A (10-11) slab of Cu4Ni [R-3m] (6.5 Å thick film) was studied in EAM (force field), where its surface energy equals 2.35 J/m².

Within GGA-PBE, the (001) surface of rock-salt LaAs [Fm-3m] (9.3 Å film) is found to have a work function of 3.67 eV.

Fe substituting for Al (FeAl) in AlAs3GaIn2Sb [Pm] (1 of 4 replaced) was studied in GGA-PBEsol, where its substitution energy equals 2.03 eV.

Within DFT-LDA, As substituting for Si (AsSi) in GeSiTi [F222] (1 of 12 replaced) (remark: doubtful: it includes the strain energy of another functional's geometry) is found to have a substitution energy of -0.21 eV.

Within SevenNet-l3i5+D3(BJ) (machine-learned potential), Al4AsIn4P3Sb4 [R3m] is found to have an elastic constant C44 of 20.33 GPa, a highest zone-centre vibration of the computed cell of 430.1 cm⁻¹ and an energy of mixing from InAlAsSb and InAlPSb in the R3m structure of -3.363 meV/atom.

A neutral W vacancy (site 2 of 3) in W3MoTe8 [Pmm2] (24-atom cell, from the pure elements) was studied in rev-vdW-DF2, where its formation energy equals 2.37 eV.

The (100) surface of Ga2PAs [Pmn21] (5.9 Å film) was studied in revPBE+D3(BJ), where its electron affinity equals 4.33 eV.

Within GGA-PBEsol, a (1 1 0) slab of Mo2Nb2W [C2/m] (8.5 Å thick film) is found to have a mean distance to the nearest neighbour of 2.612 Å, a distance between the film's outermost nuclei of 7.190 Å and a shortest distance between two atoms of 2.523 Å.

Within GGA-PBEsol, a (0 1 0) slab of Al2As5Ga3 [Cm] (8.1 Å thick film) is found to have a mean distance to the nearest neighbour of 2.445 Å, a distance between the film's outermost nuclei of 6.569 Å and a shortest distance between two atoms of 2.431 Å.

Within GGA-PBE, a (1 1 0) slab of AgS3Ta [Cmcm] (9.9 Å thick film) is found to have a surface energy of 0.74 J/m².

Measurements on Cr2O3 (R-3c) find an ordered moment of 2.8 μB (for Cr, 4.2 K). chromic oxide [R-3c] was studied in GGA-PBEsol, where its largest spin moment on one atom equals 2.130 μB.

A (0 1 0) slab of GeN4Si2 [P2_1/m] (6.0 Å thick film) was studied in revTPSS (remark: doubtful: it includes the strain energy of another functional's geometry), where its surface energy equals 2.42 J/m².

Within GGA-PBE, lanthanum yttriate [P3m1] is found to have a lattice constant a of 3.816 Å and a lattice constant c of 6.054 Å.

Within GGA-PBEsol, NaLi3Nb4O12 [C2] is found to have a bulk modulus of 68 GPa.

Within GGA-PBE, a neutral vacancy on the Ge sublattice (VGe) (site 6 of 6) in Ge6PbSi4Sn [Pm] (24-atom simulation cell, with respect to the elemental phases) is found to have a formation energy of 2.08 eV.

Within PBEsol+D3, a neutral F vacancy in La2SbF2Cl [P4mm] (24-atom cell) is found to have a computed gap between filled and empty levels of 0.000 eV.

Within PBE+D3(BJ), Cl substituting for S (ClS) (site 3 of 4) in NbS4Se2W2 [Cm] (12.5% Cl substitution) is found to have a lattice constant a of 12.37 Å, a lattice constant b of 3.253 Å, a lattice constant c of 9.626 Å, a mean distance from the doped site to its 3 nearest neighbours of 2.498 Å and a change in volume per atom of 0.517 %.

A (11-20) slab of As2GaIn2P [P3m1] (8.4 Å thick film) was studied in HSE, where its ionization potential equals 5.48 eV.

Within HSE, a (11-20) slab of AlN2Y [R-3m] (6.4 Å thick film) is found to have an electron affinity of 1.64 eV.

yttrium orthotantalate [P2_1] was studied in r2SCAN+D3(BJ)-ATM, where its hole mass (harmonic mean over directions) equals 1.855 m_e and its highest zone-centre vibration of the computed cell equals 799.4 cm⁻¹.

β-cobalt monoaluminide was studied in PET-OMat-S (machine-learned potential), where its volume equals 11.6 Å³ per atom.

Within r²SCAN, NbS2Te2W [P3m1] (remark: doubtful: it includes the strain energy of another functional's geometry) is found to have a formation energy of -0.63 eV per atom.

In the lab, NaI (Fm-3m) shows an electron affinity of 1.5 eV. Within r²SCAN, the (110) surface of NaI [Fm-3m] (11.3 Å film) is found to have an electron affinity of 1.87 eV.

Within GGA-PBE, a (10-10) slab of C3Hf2Zr [P-3m1] (11.4 Å thick film) is found to have a work function of 3.82 eV.